Computed values

| Crystal | Symmetry | System | Functional | Result | lab value |
|---|---|---|---|---|---|
| InAs | P42/mnm | - | r2SCAN | bulk modulus K 48 GPa | InAs (zincblende, F-43m): bulk modulus 60 GPa |
| Ag₂NiAlO₄ | #10 | - | r2SCAN | V/N 11.2 Å³/atom | - |
| ScNb₃O₆ | #182 | - | a learned potential, on slabs that it relaxed and DFT didn't | ⟨γ⟩_Wulff (MLIP-relaxed slabs, not DFT-relaxed) 2.19 J m-2; relative area of the predominant {hkl} family on the equilibrium crystal shape (ECS), from MLIP-optimized slabs without DFT reoptimization 27 %; flatness of the equilibrium crystal shape from slabs relaxed with a machine-learning potential rather than DFT 1.1; elongation of the equilibrium crystal shape from slabs relaxed with a machine-learned potential rather than DFT 1; ECS sphericity from MLFF-relaxed slabs without DFT relaxation 0.96 | - |
| YCdAsSe | #156 | (11-20) surface | r²SCAN+rVV10 | surface energy σ 0.85 J m-2 | - |
| Cu2MgSiS4 | Pmn21 | - | r2SCAN | shear elastic modulus 31 GPa; Young modulus 83 GPa | - |
| ZnSnSbP | #9 | - | r²SCAN+rVV10 | E_f -0.15 eV per atom | - |
| chalcopyrite ZnSnP₂ | - | - | r2SCAN | V/N 22.6 Å³/atom | - |
| Zr₁₃Pd₁₀Cu₃Sn₁₃ | #1 | - | r2SCAN | shear elastic modulus 60 GPa; Young modulus 156 GPa | - |
| Pb₁₅Zr₁₆O₄₅(TeO₃) | #5 | (11-1) surface | r2SCAN | surface energy σ 0.82 J m-2 | - |
| Ra₂P₂S₆ | #157 | - | r²SCAN+rVV10 | V/N 25.5 Å³/atom | - |
| LaTc₄Ge₂ | #65 | - | r2SCAN | E_f -0.46 eV per atom | - |
| FeAl(AsO4)2 | C2/m | - | r²SCAN+U | largest local moment 3.98 μB; saturation magnetization 0.00 T; energy by which FM order is favored over the best competing order -5 meV per magnetic atom | - |